Formula	Space group	System	Method	Remark	Result	experiment
BaBe3O4	P-62c	ion: Cu, by: interstitial, directions: 1	a search for hops corrected in HSE06 (with a learned potential, which alone relaxed some or all structures)	-	HSE06 diffusion barrier for interstitial copper along the most favourable path 1.58 eV	-
CaZr2O5	Cmcm	-	DFT-HSE06	without LO-TO splitting	highest-frequency Γ mode without LO–TO splitting 727 cm-1	-
Al2F7	I-4m2	-	DFT-r2SCAN	-	formation energy from the elements -3.44 eV atom⁻¹	-
Sr3Ta2O8	C2/c	(11-1) surface	DFT-r2SCAN	-	surface energy 0.62 J/m²	-
Fr2Sc4O7	P21/c	-	r²SCAN+rVV10	-	rigidity modulus 30 GPa; elastic modulus (E) 80 GPa	-
CuZn6Be8InS16	R3m	-	DFT-r2SCAN	-	magnetization M 0.00 μ_B/atom	-
KB2C4N	P-1	-	r²SCAN+rVV10	-	atomic volume 12.9 Å³/atom	-
KLi9Ba17Sc9Si18	Pmm2	-	r²SCAN+rVV10	-	formation energy from the elements -0.52 eV atom⁻¹	-
Ge5S6	F-43m	H in an interstitial position (H_i)	the study of a defect (r²SCAN, against HSE06's band edges)	-	energy of formation of the defect with the Fermi energy at the gap centre, in the growth limit that favours it 0.80 eV	-
NaZr6Ni3As7	P-6m2	-	DFT-r2SCAN	-	rigidity modulus 48 GPa; elastic modulus (E) 124 GPa	-
La3GeTe2	I4/mmm	-	r²SCAN+rVV10	-	calculated density 6.27 g/cm^3; E_compound − E_competing phases 48 meV per atom; cohesive energy Ec 5.24 eV atom⁻¹; electronic density of states at the Fermi level N(EF) 0.47 per eV per atom	-
Sr2La3Ge3	P63/mcm	-	DFT-r2SCAN	-	highest magnetic moment on any atom 0.07 μB; magnetic polarization J 0.00 T; spin polarization ratio at the Fermi energy (absolute value) 0.00 %	-
BaSb2P	C2/m	-	r²SCAN+rVV10	-	magnetization M 0.00 μ_B/atom	-
ScZr5O6	P-6	-	DFT-r2SCAN	-	atomic volume 12.7 Å³/atom	-
Li7CuGa8Te16	P-4	-	DFT-r2SCAN	-	bulk elastic modulus 33 GPa	-
Ni2GaSi2	P4/mmm	-	DFT-r2SCAN	-	atomic volume 12.5 Å³/atom	-
CaO	Cmcm	-	DFT-r2SCAN	-	conduction-band density of states effective mass 0.56 mₑ; hole DOS mass 1.66 mₑ; closest approach in energy of the next band to the lowest conduction band in the vicinity of the CBM 1.56 eV; electron effective mass in the lightest direction 0.42 mₑ; effective electron mass mn* in the direction of largest mass 0.70 mₑ; energy separation between the CBM and the opposite-spin conduction band edge 0.00 eV	CaO (phase not stated): electron mass 0.68 m_e (700 to 800 K, polaron, Hall mobility)
Rb2VSe3	Cmcm	(112) surface	r²SCAN+rVV10	-	surface energy 0.30 J/m²	-
KLiSbH	P4/nmm	-	r²SCAN+rVV10	-	atomic volume 24.4 Å³/atom	-
ordered Ga0.5Al0.5Te	Cm	Si incorporated on the Te sublattice (SiTe)	the study of a defect (r²SCAN+rVV10, against HSE06's band edges)	-	energy of formation of the defect with the Fermi energy at the gap centre, in the growth limit that favours it 1.36 eV	-
GdIn7Se19S	P21	(100) surface	DFT-r2SCAN	-	surface energy 0.12 J/m²	-
AlRhO3	R-3	(01-15) surface	DFT-r2SCAN	-	surface energy 2.07 J/m²	-
BaSr2O3	Immm	element: O	DFT-r2SCAN	-	formation energy of a surface O vacancy 5.59 eV	-
PdSiSe	Pca21	(010) surface, slab: large	the study of adsorption in HSE06 (starting from r²SCAN+rVV10's structures)	-	E_ads of CO (HSE06) -0.52 eV	-